PBEsol + Landauer transport run on hcp Ru (10-13)[1-210] symmetrical tilt grain boundary containing Co, substitutional at Ru site, 2.25 solute atoms/nm² (remark: the same calculation in r2SCAN missed its lab check on pure metals' clean boundaries; the functionals differ widely on the added resistance; what a magnetic solute adds depends strongly on the functional; the functionals differ on the solute's moment; may not be converged; its magnetic state is unsure) finished: specific resistance added to the clean boundary's = 0.012 fΩ m², specific resistance = 0.333 fΩ m², mean electron reflection probability = 36.8 %, Landauer conductance per area = 1.105 ×10¹⁵ S/m²
PBEsol + Landauer transport run on P at the [1-10]-tilt Σ3 (112) coherent twin boundary in body-centered cubic Mo, substitutional at Mo site, 1.37 solute atoms/nm² (remark: the same calculation in r2SCAN missed its lab check on pure metals' clean boundaries; may not be converged) finished: specific resistance added to the clean boundary's = 0.082 fΩ m², specific resistance = 0.730 fΩ m², mean electron reflection probability = 47.5 %, Landauer conductance per area = 0.6510 ×10¹⁵ S/m²
r2SCAN + Landauer transport run on H at the Σ7 (321)[-111] symmetric tilt grain boundary in fcc Cu, interstitial, 1.05 solute atoms per nm² (remark: this method missed its lab check on pure metals' clean boundaries; may not be converged) finished: specific resistance added to the clean boundary's = 0.025 fΩ m², specific resistance = 0.182 fΩ m², mean electron reflection probability = 17.2 %, Landauer conductance per area = 0.9473 ×10¹⁵ S/m²